{"compound": "GaAl4P4As", "space_group": "R3m, No. 160", "system": "+1.2% shear deformation between [0001] and [11-20]", "method": "GGA-PBEsol", "computed min. direct gap [eV]": 1.725}
{"compound": "CaO2 (calcium peroxide)", "space_group": "Fm-3m, No. 225", "method": "DFT-LDA", "remark": "doubtful: a missing or small moment may come from starting with too little spin, or none", "near-Fermi-level density of states (DOS, window half-width ≈ 0.2 eV) [states/eV per atom]": 1.906, "average v_F [10⁵ m/s]": 2.200, "energy per atom referenced to the I4/mmm structure [meV per atom]": 670.6}
{"compound": "Nb3TaC3", "space_group": "R3m", "method": "MS-PBEl", "near-Fermi-level density of states (DOS, window half-width ≈ 0.2 eV) [states/eV per atom]": 0.378}
{"compound": "Hg3MgS4", "space_group": "Amm2, No. 38", "system": "+1.2% shear deformation between [001] and [010]", "method": "HSE12", "computed energy gap [eV]": 1.46}
{"compound": "Ga2S2Te", "space_group": "I4_1md, No. 109", "method": "GGA-PBEsol", "remark": "doubtful", "direction-averaged hole mass m_h (harmonic mean) [m0]": 0.491}
{"compound": "LiNbO3-type zinc metatitanate", "space_group": "R3c, No. 161", "system": "+0.75% shear deformation between [0001] and [1-100]", "method": "GGA-PBEsol", "strain energy [meV per atom]": 0.119, "shear stress [GPa]": 0.501}
{"compound": "Bi2Sb4SeTe8", "space_group": "Cm, No. 8", "system": "(001) in-plane biaxial strain of +1.2%", "method": "evGW0@r²SCAN", "computed energy gap [eV]": 0.45}
{"compound": "Pt6GaGe", "space_group": "I-42m", "system": "-0.8% biaxial strain in the (001) plane", "method": "r²SCAN", "average volume per atom [Å³ per atom]": 15.0}